Within r2SCAN meta-GGA, Y2ZnS4 (Pnma, orthorhombic) is found to have a formation energy of -1.99 eV/atom.